Simulation summary

Compound  Symmetry  Case  Method  Result
L12 TiPd3(111) surface  Pm-3m, cubic  film 8.9 angstroms in thickness  GGA-PBE  density of states within about 0.2 eV of the Fermi level 0.453 states/eV per atom
NbWS2Te2  Cm  sheet, 1 layer  DFT-LDA  density of states within about 0.2 eV of the Fermi level 0.689 states/eV per atom
AlB2-type MoB2(11-20) surface  -  film 10.6 angstroms in thickness  GGA-PBEsol  density of states within about 0.2 eV of the Fermi level 0.503 states/eV per atom
Co2HfSi2  I4/mmm  (100) surface, 5.5 Å film  GGA-PBEsol  density of states within about 0.2 eV of the Fermi level 1.021 states/eV per atom
WGe2  I4/mmm, tetragonal  -  r²SCAN  density of states within about 0.2 eV of the Fermi level 0.238 states/eV per atom; mean Fermi velocity 4.635 10⁵ m/s
omega-phase Zr(0001) surface  -  film 14.5 angstroms in thickness  r²SCAN  density of states within about 0.2 eV of the Fermi level 1.097 states/eV per atom
MoP(11-20) surface  P6_3/mmc, hexagonal  film 4.8 angstroms in thickness  r²SCAN  density of states within about 0.2 eV of the Fermi level 0.562 states/eV per atom
VAsBr  P3m1, trigonal  -  DFT-LDA  density of states within about 0.2 eV of the Fermi level 0.790 states/eV per atom; mean Fermi velocity 2.181 10⁵ m/s; spin polarisation near the Fermi level 23.13 %; largest spin moment on one atom 0.750 μB